Simulation summary

compound & system & functional & remark & transition level ε(+/-) measured down from the CBM [eV] \\
\hline
Cl on O's site in amorphous InGaZnO4 & mean over sites & HSE06 (relaxed in HSE06) & a learned potential made the glass; not checked against measurements; some of its traps are shallow in r2SCAN, and may ionise in a larger cell & -0.63 \\